r2SCAN+U+rVV10 shifted to the HSE06 gap predicts that C₈H₁₈Cl₃FeN₂O₆ in C2 has a direct-transition absorption onset at α = 1 × 10⁴ cm⁻¹ of 3.61 eV, a calculated absorption edge offset above Eg of 0.20 eV, a direct-transition absorption onset at α = 10 × 10⁴ cm⁻¹ of 4.27 eV, a direct absorption coefficient at 589 nm of 0.00 per μm and an ideal PCE at 0.5 μm absorber thickness (direct transitions only) of 0.8 %. r2SCAN shifted to the HSE06 gap gives CsPrSiO₄ in P2₁/m (remark: 4f levels left out) a direct-transition absorption onset at α = 1 × 10⁴ cm⁻¹ of 6.39 eV, a calculated absorption edge offset above Eg of 0.15 eV, a direct-transition absorption onset at α = 10 × 10⁴ cm⁻¹ of 7.24 eV, a direct absorption coefficient at 589 nm of 0.00 per μm and an ideal PCE at 0.5 μm absorber thickness (direct transitions only) of 0.0 %.